A H–vacancy defect pair (H_i–V_N) in cubic BN (boron nitride) (F-43m, cubic) (most favourable atomic arrangement for each defect charge) was studied in r2SCAN (remark: not checked against measurements), where its relaxation volume in charge state 0 equals 1.6 Å^3, its slope of the defect formation energy versus biaxial strain in the (001) plane (tensile positive) for charge state 0 equals -61 meV/%, its strain sensitivity of the defect formation energy under [110] uniaxial tensile stress, signed minimum over orientations (q = 0) equals -132 meV/% and its strain derivative of the defect formation energy for uniaxial stress along [110] (tensile strain positive), charge state 0, maximum over defect orientations equals 71 meV/%. A vacancy–Si defect pair (V_Ga–Si_In) in CuAu-type InGaAs2 (ordered phase of the alloy, minimum-energy defect configuration at each q) was studied in DD-r2SCAN (remark: not checked against measurements), where its ΔV_rel (q = -1, EF = EV) equals -27.2 Å^3, its trace of the relaxation volume tensor for q = -1, EF at the CBM equals -43.2 Å^3, its strain derivative of the defect formation energy, dE_f/dε, for biaxial tension in the (001) plane, q = -1, EF at the VBM equals 104 meV/%, its min ∂E_form/∂ε for uniaxial stress along tetragonal [100], tension positive, minimum taken over orientations, charge state q = -1, εF = VBM equals 42 meV/% and its max. dE_f/dε over orientations (uniaxial stress ∥ [100], tetragonal cell, tensile ε > 0, q = -1, EF = E_VBM) equals 60 meV/%. An oxygen divacancy (V_O–V_O) in rock-salt magnesium oxide (most favourable atomic arrangement for each defect charge) was studied in HSE06 (remark: not checked against measurements), where its relaxation volume in charge state 0 equals 4.1 Å^3, its minimum dE_f/dε over defect orientations for biaxial tensile strain in the (001) plane, charge state 0 equals -60 meV/%, its upper bound over defect orientations of the formation energy change per unit tensile biaxial strain in the (001) plane, defect charge 0 equals -55 meV/%, its strain sensitivity of the defect formation energy under [110] uniaxial tensile stress, signed minimum over orientations (q = 0) equals -29 meV/% and its strain derivative of the defect formation energy for uniaxial stress along [110] (tensile strain positive), charge state 0, maximum over defect orientations equals -26 meV/%. Within DD-r2SCAN, Y on Al's site next to interstitial H in wurtzite AlN (P63mc) (in its lowest form at each charge) (remark: not checked against measurements) is found to have a ΔV_rel (q = -1, EF = EV) of 16.3 Å^3, a trace of the relaxation volume tensor for q = -1, EF at the CBM of 9.3 Å^3, a strain derivative of the defect formation energy, dE_f/dε, for biaxial tension in the (001) plane, q = -1, EF at the VBM of -453 meV/%, a strain sensitivity of the defect formation energy under [100] uniaxial tensile stress, signed minimum over orientations (q = -1, Fermi level at VBM) of -183 meV/% and a strain coefficient of the formation energy (tension positive) for uniaxial loading along [100] with free lateral relaxation, most positive over orientations, charge -1, Fermi level at EV of -119 meV/%. Within HSE06, a C self-interstitial (C_i) in 4H-silicon carbide (most favourable atomic arrangement for each defect charge) (remark: not checked against measurements) is found to have a ΔV_rel (q = +1, EF = EV) of 11.7 Å^3, a trace of the relaxation volume tensor for q = +1, EF at the CBM of 12.1 Å^3, a strain derivative of the defect formation energy, dE_f/dε, for biaxial tension in the (001) plane, q = +1, EF at the VBM of -352 meV/%, a strain sensitivity of the defect formation energy under [100] uniaxial tensile stress, signed minimum over orientations (q = +1, Fermi level at VBM) of -215 meV/% and a strain coefficient of the formation energy (tension positive) for uniaxial loading along [100] with free lateral relaxation, most positive over orientations, charge +1, Fermi level at EV of -73 meV/%. Substitutional P on the N site (P_N) in wurtzite gallium nitride (most favourable atomic arrangement for each defect charge) was studied in HSE06 (remark: not checked against measurements), where its relaxation volume in charge state 0 equals 14.5 Å^3, its slope of the defect formation energy versus biaxial strain in the (001) plane (tensile positive) for charge state 0 equals -264 meV/% and its dE_f/dε (uniaxial stress ∥ [100], tensile ε > 0, q = 0) equals -90 meV/%. Within r2SCAN, O at an interstitial site (O_i) in orthorhombic CaSi (calcium monosilicide) (Cmcm, orthorhombic) is found to have a relaxation volume in a 192-site supercell of 5.9 Å^3, a shortest defect–Si distance of 1.70 angstrom and a Bader charge on the O point-defect atom of -1.65 e. A Ga antisite on the In site (Ga_In) in monoclinic InGaZnO4 (IGZO) (P2/m, monoclinic) (ordered cation arrangement, most stable geometry at each charge q) was studied in HSE06 (remark: not checked against measurements), where its relaxation volume in charge state 0 equals -6.8 Å^3, its slope of the defect formation energy versus biaxial strain in the (001) plane (tensile positive) for charge state 0 equals 163 meV/% and its dE_f/dε (uniaxial stress ∥ [100], tensile ε > 0, q = 0) equals 51 meV/%. Within r2SCAN, Ti on Hf's site next to interstitial H in monoclinic HfO2 (P21/c) (in its lowest form at each charge) (remark: not checked against measurements) is found to have a ΔV_rel (q = +1, EF = EV) of -3.1 Å^3, a trace of the relaxation volume tensor for q = +1, EF at the CBM of -2.3 Å^3, a strain derivative of the defect formation energy, dE_f/dε, for biaxial tension in the (001) plane, q = +1, EF at the VBM of 81 meV/% and a strain coefficient of the formation energy for uniaxial stress along [100], tension positive, charge state q = +1, EF = VBM of 43 meV/%. Cu at an interstitial site (Cu_i) in diamond-cubic germanium (most favourable atomic arrangement for each defect charge) was studied in DD-r2SCAN, where its ΔV_rel (q = +1, EF = EV) equals 9.2 Å^3, its trace of the relaxation volume tensor for q = +1, EF at the CBM equals 17.0 Å^3, its strain derivative of the defect formation energy, dE_f/dε, for biaxial tension in the (001) plane, q = +1, EF at the VBM equals -55 meV/% and its strain coefficient of the formation energy for uniaxial stress along [110], tension positive, charge state q = +1, EF = VBM equals -27 meV/%. Within r2SCAN, H at an interstitial site (H_i) in hexagonal Hf (hafnium) (P63/mmc, hexagonal) (energetically preferred site, H with 4 neighboring Hf) (remark: rough, from a coarse k-mesh) is found to have a trace of the relaxation volume tensor of 3.3 Å^3. Within r2SCAN, substitutional Ge on the As site (Ge_As) in zinc-blende gallium arsenide (most favourable atomic arrangement for each defect charge) is found to have a ΔV_rel (q = -1, EF = EV) of 1.2 Å^3, a trace of the relaxation volume tensor for q = -1, EF at the CBM of -16.5 Å^3, a strain derivative of the defect formation energy, dE_f/dε, for biaxial tension in the (001) plane, q = -1, EF at the VBM of -6 meV/% and a strain coefficient of the formation energy for uniaxial stress along [110], tension positive, charge state q = -1, EF = VBM of -3 meV/%. Within r2SCAN, substitutional Pt (Pt_Au) in face-centered cubic gold (remark: the same calculation in PBEsol missed its lab check) is found to have a trace of the relaxation volume tensor of -2.6 Å^3, a dE_f/dε for biaxial strain in the (111) plane, tension positive of 13 meV/% and a formation energy change per unit tensile strain under [100] uniaxial stress of 2 meV/%. A F–Al defect pair (F_O–Al_Sn) in rutile tin dioxide (P42/mnm, tetragonal) (most favourable atomic arrangement for each defect charge) was studied in DD-r2SCAN (remark: not checked against measurements), where its ΔV_rel (q = +1, EF = EV) equals -5.8 Å^3 and its trace of the relaxation volume tensor for q = +1, EF at the CBM equals 2.9 Å^3. Within DD-r2SCAN, Sn on Zn's site in wurtzite ZnO (P63mc) (in its lowest form at each charge) (remark: not checked against measurements) is found to have a ΔV_rel (q = +1, EF = EV) of 12.4 Å^3 and a trace of the relaxation volume tensor for q = +1, EF at the CBM of 14.9 Å^3. Within r2SCAN, substitutional Ga on the Ni site (Ga_Ni) in cubic NiSi2 (nickel disilicide) (Fm-3m, cubic) (remark: not checked against measurements) is found to have a trace of the relaxation volume tensor of 14.7 Å^3, a dE_f/dε for biaxial strain in the (001) plane, tension positive of -91 meV/% and a formation energy change per unit tensile strain under [100] uniaxial stress of -27 meV/%. Within PBEsol, substitutional Ta on the Co site (Ta_Co) in fluorite-type cobalt disilicide (Fm-3m, cubic) (remark: not checked against measurements) is found to have a trace of the relaxation volume tensor of 12.5 Å^3, a lowest (most negative or least positive) strain derivative of the formation energy among defect orientations, (001) biaxial tension of -375 meV/%, an upper bound over defect orientations of the formation energy change per unit tensile biaxial strain in the (001) plane of 10 meV/%, a strain sensitivity of the defect formation energy under [100] uniaxial tensile stress, signed minimum over orientations of -117 meV/% and a dE_f/dε for uniaxial stress ∥ [100] (ε > 0 in tension, max. over orientations) of 123 meV/%. Within HSE06, Pd on Si's site in beta-Si3N4 (P63/m) (in its lowest form at each charge) (remark: the spin is unsure; not checked against measurements) is found to have a relaxation volume in charge state 0 of 7.7 Å^3. Within r2SCAN, H at a vacancy trap on the Mo sublattice of cubic Mo3Si (trimolybdenum silicide) (Pm-3n, cubic) (hydrogen with 3 Mo and 1 Si in its coordination shell) (remark: rough, from a coarse k-mesh) is found to have a trace of the relaxation volume tensor of -4.2 Å^3. A vacancy–C defect pair (V_O–C_O) in α-alumina (R-3c, rhombohedral) (in the most stable geometry along its diffusion pathway) was studied in PBEsol (remark: a rival form or path lies close; not checked against measurements), where its ΔV_rel (q = -2, EF = EV) equals 10.2 Å^3 and its trace of the relaxation volume tensor for q = -2, EF at the CBM equals -6.2 Å^3. Within DD-r2SCAN, a vacancy–W defect pair (V_In–W_In) in bixbyite indium oxide (Ia-3, cubic) (most favourable atomic arrangement for each defect charge) (remark: not checked against measurements) is found to have a relaxation volume in charge state 0 of 0.0 Å^3, a minimum dE_f/dε over defect orientations for biaxial tensile strain in the (001) plane, charge state 0 of -41 meV/%, an upper bound over defect orientations of the formation energy change per unit tensile biaxial strain in the (001) plane, defect charge 0 of 21 meV/%, a strain sensitivity of the defect formation energy under [110] uniaxial tensile stress, signed minimum over orientations (q = 0) of -21 meV/% and a strain derivative of the defect formation energy for uniaxial stress along [110] (tensile strain positive), charge state 0, maximum over defect orientations of 34 meV/%. Re at an interstitial site (Re_i) in diamond cubic silicon (most favourable atomic arrangement for each defect charge) was studied in DD-r2SCAN, where its ΔV_rel (q = -1, EF = EV) equals -1.7 Å^3, its trace of the relaxation volume tensor for q = -1, EF at the CBM equals 1.0 Å^3, its strain derivative of the defect formation energy, dE_f/dε, for biaxial tension in the (001) plane, q = -1, EF at the VBM equals 13 meV/% and its strain coefficient of the formation energy for uniaxial stress along [110], tension positive, charge state q = -1, EF = VBM equals 6 meV/%. Within r2SCAN, In at an interstitial site (In_i) in hafnon (hafnium silicate) (in the most stable geometry along its diffusion pathway) (remark: a rival form or path lies close; not checked against measurements) is found to have a ΔV_rel (q = +3, EF = EV) of 18.0 Å^3 and a trace of the relaxation volume tensor for q = +3, EF at the CBM of 30.0 Å^3. Within r2SCAN, substitutional Sb on the Al site (Sb_Al) in B2 nickel monoaluminide (remark: not checked against measurements) is found to have a trace of the relaxation volume tensor of 7.9 Å^3, a dE_f/dε for biaxial strain in the (001) plane, tension positive of -62 meV/% and a formation energy change per unit tensile strain under [100] uniaxial stress of -19 meV/%.